First-principles data

HSE06 predicts that CdClF (R-3m, No. 166) has a computed bandgap energy of 4.57 eV.
r2SCAN+rVV10 predicts that the (110) surface of HfRh (Pm-3m) has a workfunction of 4.11 eV.
HSE06 predicts that InTe2Se (P2_1/c, No. 14) has a computed bandgap energy of 0.86 eV.
r2SCAN predicts that IrFe3Si4 (R3, No. 146) has a ρ of 8.38 g/cm³, an energy relative to competing phases of 35 meV/atom, a crystal binding energy relative to isolated atoms of 5.34 eV per atom and a DOS at the Fermi level of 0.46 per eV per atom.
r2SCAN predicts that Ni7Hf2 (C2/m, No. 12) has a magnetization M of 0.00 μB per atom.
r2SCAN predicts that ordered InSb0.5P0.5 (P-4m2, No. 115) has a modulus of rigidity of 27 GPa and a modulus of elasticity of 69 GPa.
a hydrogen-like model (on r2SCAN+rVV10's band mass) predicts that carbon incorporated on the antimony sublattice in CuAu-ordered In0.5Ga0.5Sb (remark: a hydrogen-like estimate) has a C defect level depth (deepest level) of 0.02 eV and a C acceptor binding energy measured from the VBM of 0.02 eV.
r2SCAN predicts that a Tl3Pu2(107) slab (I4/mmm, No. 139) has a workfunction of 3.51 eV.
r2SCAN predicts that Rh10GeAs4 (R-3m) has a ρ of 10.09 g/cm³, an energy relative to competing phases of 6 meV/atom, a crystal binding energy relative to isolated atoms of 5.16 eV per atom and a DOS at the Fermi level of 0.40 per eV per atom.
r2SCAN gives an Al12CdSr7O24Se2(21-31) slab (R3m, No. 160) a specific surface energy of 1.34 J/m2.
r2SCAN+rVV10 predicts that a Cu2Pd3Sr(11-20) slab (P6/mmm, No. 191) has a workfunction of 4.00 eV.
HSE06 predicts that NdTlS2 (R-3m, No. 166) (remark: 4f levels left out) has a computed smallest direct band-gap energy Eg,dir of 3.01 eV and a computed Eg (with SOC) of 2.16 eV.
r2SCAN predicts that β-AgVO3 (Cm) has a ΔEf of -1.85 eV per atom.
r2SCAN gives Rh7Ta (Fm-3m, No. 225) a ρ of 13.28 g/cm³, an energy relative to competing phases of 33 meV/atom, a crystal binding energy relative to isolated atoms of 6.02 eV per atom and a DOS at the Fermi level of 1.01 per eV per atom.
r2SCAN+rVV10 gives the neutral tellurium vacancy in AgTlTe (Pnma, No. 62) (Te-rich regime) a formation energy E_f of 1.91 eV.
r2SCAN predicts that an AlMg4Sc3(010) slab (Immm, No. 71) has a specific surface energy of 1.03 J/m2.